First-principles data

DFT (r2SCAN) gives ZrNbB$_{4}$ [P6/mmm] an elastic stiffness constant C$_{11}$ of 589 GPa, an elastic stiffness constant C$_{12}$ of 91.1 GPa, an elastic stiffness constant C$_{13}$ of 154 GPa, an elastic stiffness constant C$_{33}$ of 446 GPa and an elastic stiffness constant C$_{44}$ of 251 GPa.